compound & space group & system & method & remark & result \\
\hline
AlRu & Pm$\bar{3}$m & freestanding 0.63-nm-thick (110)-oriented thin film, thickness: 3 atomic layers, adsorbate: Cl (ordered, top side only), coverage: 7.9 atoms/nm² & PBEsol on rescaled r2SCAN geometries & functionals differ widely on its moments & max. site magnetic moment 0.00 μB \\
Ru & P63/mmc & free-standing 0.7 nm thick (10-10) film, 6 atomic layers, both faces Ru-terminated and cut 0.78 Å above the next layer & r²SCAN & magnetic here, unlike the bulk, perhaps spuriously; functionals differ widely on its moments & max. site magnetic moment 0.42 μB; minimum atomic magnetic moment m$_{min}$ (negative when opposite to the largest moment) 0.01 μB; net magnetic moment per 6-atom cell (sum of atomic moments) 0.94 μB \\
Rh & Fm$\bar{3}$m & freestanding 0.8-nm-diameter nanowire oriented along the [111] direction, 24 atoms per period & r²SCAN & magnetic here, unlike the bulk, perhaps spuriously & max. site magnetic moment 0.72 μB; minimum atomic magnetic moment m$_{min}$ (negative when opposite to the largest moment) 0.04 μB; net magnetic moment per 24-atom cell (sum of atomic moments) 8.72 μB \\
Co & Fm$\bar{3}$m & freestanding 0.8-nm-thick (111)-oriented thin film, 4 ML thick & r2SCAN on rescaled PBEsol geometries & a lower magnetic state may have been missed & max. site magnetic moment 1.90 μB; minimum atomic magnetic moment m$_{min}$ (negative when opposite to the largest moment) 1.88 μB; net magnetic moment per 4-atom cell (sum of atomic moments) 7.56 μB \\